DFT results

[r²SCAN molecular dynamics] Si3N4, N knock-on, one simulation in a 182-atom β-Si3N4 cell at 0 K, 20.6 eV transferred to an atom outside the threefold axes with 3 bonds to Si, momentum tilted approx. 3° from [10-10] and 74° from the direction of a bonded neighbour, N atom at forward distance 4.2 Å and lateral offset 0.2 Å: distance between the recoiling atom and its original site 2.69 fs into the recoil = 0.45 Å, distance between the recoiling atom and its original site 3.39 fs into the recoil = 0.56 Å, distance between the recoiling atom and its original site 5.54 fs into the recoil = 0.89 Å, distance between the recoiling atom and its original site 7.9 fs into the recoil = 1.22 Å, distance between the recoiling atom and its original site 11.64 fs into the recoil = 1.66 Å, distance between the recoiling atom and its original site 17.71 fs into the recoil = 2.21 Å
[r²SCAN molecular dynamics] SiC (#216), C knock-on, one 29.7 eV recoil event along [-0.08 -1 -0.75] in a 184-atom cell at 0 K, 4-fold coordinated by Si, launched 33° from the vector to a bonded neighbour, initial line of flight passing 0.5 Å from the C atom 3.0 Å ahead: distance between the recoiling atom and its original site 2.58 fs into the recoil = 0.55 Å, distance between the recoiling atom and its original site 3.63 fs into the recoil = 0.75 Å, distance between the recoiling atom and its original site 4.73 fs into the recoil = 0.94 Å, distance between the recoiling atom and its original site 7.28 fs into the recoil = 1.30 Å, distance between the recoiling atom and its original site 10.84 fs into the recoil = 1.78 Å, distance between the recoiling atom and its original site 16.28 fs into the recoil = 2.42 Å